First-principles data

Compound; Theory; Remark; std. dev. over sites of the occupied H KS level, charge -1 [eV]
hydrogen interstitial defect in a-In-Y-O, In/Y = 5/1; DD-PBE0; "a learned potential made the glass; leaves out levels buried in the valence band"; 0.16